Formula	Symmetry	Theory	Volume [Å³/atom]
Zr3Ir3SiP2	P-62m, hexagonal	r2SCAN meta-GGA	15.6